compound	symmetry	method	remark	energy of mixing from TiV3O8 and TiTa3O8 in the P2/m structure [meV/atom]
O8TaTiV2	P2/m	GGA-PBEsol	doubtful: the cell and its end members may not have kept one structure	-36.09
TiTa2VO8	P2/m	r²SCAN	doubtful: it includes the strain energy of another functional's geometry	-120.6